Simulation summary

compound & symmetry & case & theory & remark & result \\
\hline
Ca4AgSnN2 & Amm2 & - & SOGGA & doubtful: it includes the strain energy of another functional's geometry & formation energy -0.71 eV/atom \\
trigonal Au$_5$Ag$_4$Sb (gold silver antimonide) & P3m1 & - & HSE06 & - & density of electronic states g(E) within roughly 0.2 eV on either side of the Fermi level 0.216 states/eV per atom \\
orthorhombic Fe-Co-Ga compound Fe$_5$Co$_6$Ga & Cmmm & - & PET-OMat-S (machine-learned potential) & - & volume 11.6 Å³ per atom \\
rhombohedral CsRhS$_2$ (cesium rhodium sulfide) & R$\bar{3}$m & - & HLE17 & - & electron band mass 0.53 m0 \\
monoclinic Y$_5$HfN$_6$ (yttrium hafnium nitride) & C2/m & at 15 GPa & HSE12s & - & density of electronic states g(E) within roughly 0.4 eV on either side of the Fermi level 0.102 states/eV per atom \\
orthorhombic V$_2$ZrPd$_4$Ge$_2$Si$_2$ & Immm & - & HSE06 & doubtful & formation energy -0.75 eV/atom \\
tetragonal V-Fe-Ni compound VFe$_2$Ni$_5$ & I4/mmm & - & r2SCAN & doubtful & magnetization M 0.81 Bohr magnetons per atom \\
rhombohedral ordered AlP$_{0.75}$As$_{0.25}$ & R3m & - & r2SCAN & - & electron band mass 0.32 m0 \\
orthorhombic Co-Pd-Fe compound Co$_4$PdFe & Pmm2 & - & LAK & doubtful: it includes the strain energy of another functional's geometry & formation energy 0.06 eV/atom \\
monoclinic AuAs$_3$O$_8$ & C2/m & - & MGGAC & doubtful & m$_h$* (harmonic average over directions) 4.359 m0 \\
rhombohedral Ta-Ir compound TaIr$_3$ & R$\bar{3}$m & - & r2SCAN & - & B$_0$ 350 GPa \\
orthorhombic Na$_3$VSe$_4$ (sodium vanadium selenide) & Immm & - & BEEF-vdW & doubtful: it includes the strain energy of another functional's geometry & formation energy -0.79 eV/atom \\